Simulation summary

Task: estimate the detailed balance with unit sticking on optB88-vdW//rev-vdW-DF2 result for SiFI3* on the Si-terminated hexagonal MoSi2(10-11) surface (remark: the same calculation in rev-vdW-DF2 missed its lab check on binding energies).
Answer: log10 of the desorption rate constant in s⁻¹ at 200 °C 9.3, log10 of the desorption rate constant in s⁻¹ at 300 °C 10.6 and log10 of the desorption rate constant in s⁻¹ at 400 °C 11.5